{"compound": "Ti-Co-Ni compound Ti2CoNi", "space_group": "Amm2", "method": "r2SCAN+rVV10", "remark": "doubtful: the cell and its end members may not have kept one structure", "alloy formation enthalpy from the Cmcm parent compounds TiCo and TiNi [meV/atom]": 15.53}